We ran WC on neutral Cu(i) in LaSc3O6 (space group R3, #146) (40-atom cell) and found that its total spin moment per cell is 1 Bohr magnetons and its maximum atom-resolved spin moment is 0.286 Bohr magnetons.
We ran HSE06 on Re(Pt) in 1T-platinum diselenide (1 in 9) and found that its total spin moment per cell is 2.979 Bohr magnetons and its maximum atom-resolved spin moment is 2.083 Bohr magnetons.
We ran LDA on C(Ga) in hexagonal YGaO3 (space group P63cm, #185) (1 in 6) (remark: doubtful) and found that its total spin moment per cell is 0.011 Bohr magnetons and its maximum atom-resolved spin moment is 0.002 Bohr magnetons.
We ran PBEsol on Nb(Ti) (site 3 of 3) in lithium trititanate (Li2Ti3O7) (space group P21/m, #11) (1 in 12) (remark: doubtful) and found that its total spin moment per cell is 0.331 Bohr magnetons and its maximum atom-resolved spin moment is 0.054 Bohr magnetons.
We ran LDA on neutral Va(Ta) in TaVFe4 (space group F-43m, #216) (24-atom cell) (remark: doubtful: the result may owe much to the strain of another method's geometry) and found that its total spin moment per cell is 17.36 Bohr magnetons and its maximum atom-resolved spin moment is 1.432 Bohr magnetons.
We ran vdW-DF-cx on neutral v(N) in K2NiPbN6O12 (space group Fm-3, #202) (44-atom cell) and found that its total spin moment per cell is 5 Bohr magnetons and its maximum atom-resolved spin moment is 1.356 Bohr magnetons.
When Mo substituting for Ta in half-Heusler TaCoSn (space group F-43m) (1 in 8) is calculated with HSE06 (remark: doubtful), the total spin moment per cell is 0.250 Bohr magnetons and the maximum atom-resolved spin moment is 0.210 Bohr magnetons.
We ran r²SCAN+D3(BJ) on Br substituting for O in AgNCO (space group P21/m) (1 in 8) and found that its total spin moment per cell is 1 Bohr magnetons and its maximum atom-resolved spin moment is 0.204 Bohr magnetons.